| Compound | Symmetry | Case | Theory | Remark | Isotropic ¹⁷O hyperfine coupling a [MHz] | Axial ¹⁷O hyperfine coupling b (A∥ = a + 2b) [MHz] | Quadrupole coupling eQVzz/h of ¹⁷O [MHz] | Net spin on the atom (in its Voronoi cell) [electrons] |
|---|---|---|---|---|---|---|---|---|
| beta-gallium oxide | C2/m | lithium-on-gallium substitution adjacent to an aluminum-on-gallium substitution (LiGa–AlGa), charge +1, spin 3/2, on the Ga site with 4 O at a mean 1.84 Å and the Ga site with 6 O at a mean 2.00 Å, about C1 symmetry, nucleus: O with 3 Ga at 1.85 to 2.00 Å, 4.98 Å from the atom with the most spin | PBEsol on HSE06 geometries | the ground state is unsure | -9.15 | -10.9 | 2.09 | 0.202 |